Simulation summary

cyclopentadiene/Mo(111) adsorption system; rev-vdW-DF2 (remark: this method missed its lab check); adsorbate binding energy (negative = attractive): -2.31 eV; ΔE_f [CH₄(g)/H₂(g) reference]: 3.69 eV
NH₃/C49-TiSi₂(021) (Si-terminated, a < c < b); RPBE//rev-vdW-DF2 (remark: the same calculation in rev-vdW-DF2 missed its lab check); adsorbate binding energy (negative = attractive): -0.29 eV
atomic Cl adsorbed on Ni/Si-terminated NiSi(111) precovered with 1.9 acac per nm², 1.54 nm² cell, acac: acetylacetonate; rev-vdW-DF2 (remark: this method missed its lab check on clean surfaces); adsorbate binding energy (negative = attractive): -3.83 eV
PhSH adsorbed on hydroxylated α-Al2O3(0001), with 15.3 bridging OH per nm², coverage 0.73 per nm², intact; ωB97M-V//r2SCAN+rVV10 (remark: not checked against measurements); electronic adsorption energy ΔE_ads, exothermic negative: -0.82 eV
atomic H adsorbed on GaAs(100)-(2×2), ending in As-S pairs, coverage 0.78 per nm²; r2SCAN+rVV10 (remark: not checked against measurements; a bond of the surface opens); electronic adsorption energy ΔE_ads, exothermic negative: -1.97 eV; E(adsorbate/surface) − E(surface) − ½E(H₂): 0.37 eV
TDMAHf on a bare ruthenium (0001) surface, coverage 0.99 per nm², intact; rev-vdW-DF2 (remark: the same calculation in r2SCAN+rVV10 missed its lab check); electronic adsorption energy ΔE_ads, exothermic negative: -3.34 eV
SiHCl₃ on Si-terminated tetragonal MoSi₂(112) in the presence of preadsorbed oxygen (12.1 × 10¹⁴ atoms/cm²), 1.24 nm² cell; rev-vdW-DF2 (remark: this method missed its lab check on clean surfaces; the surface itself rearranges; the layer has a lower arrangement that the search missed; may include a further rebuilding of the surface); adsorbate binding energy (negative = attractive): -0.52 eV
NEt3 adsorbed on α-cristobalite SiO2(101) with 4.9 single silanols per nm², coverage 0.61 per nm², intact; r2SCAN+rVV10 (remark: this method missed its lab check); electronic adsorption energy ΔE_ads, exothermic negative: -1.03 eV
Rh(acac)(CO)2 adsorbed on Rh(111) precovered with 10.2 Si per nm², 1.57 nm² cell, acac: acetylacetonate; RPBE//rev-vdW-DF2 (remark: the same calculation in rev-vdW-DF2 missed its lab check on clean surfaces); adsorbate binding energy (negative = attractive): -1.59 eV
HfCp(NMe2)3 adsorbed on Si(100)-(2×1), with one Cl on each dimer atom, coverage 0.85 per nm², intact; HSE06-D3//r2SCAN+rVV10 (remark: not checked against measurements; the gap nearly closes, so it's sensitive to the cell and method); electronic adsorption energy ΔE_ads, exothermic negative: -0.67 eV
WF₆ adsorbed on the hydroxylated bixbyite Y₂O₃ (111) surface (3.1 bridging OH nm⁻²), coverage 0.52 per nm², intact; ωB97M-V//r2SCAN+rVV10 (remark: not checked against measurements; a bond of the surface opens); electronic adsorption energy ΔE_ads, exothermic negative: -3.61 eV
adsorbed HI on Si-terminated TaSi₂(101̄2) carrying 6.5 pre-adsorbed I per nm², 1.53 nm² cell; optB88-vdW//rev-vdW-DF2 (remark: the same calculation in rev-vdW-DF2 missed its lab check on clean surfaces; the surface itself rearranges; an adsorbed state may be short-lived; the search may have missed a lower arrangement of the layer); adsorbate binding energy (negative = attractive): -0.31 eV; coverage-induced change in adsorption energy from the clean surface (positive if weaker): 0.07 eV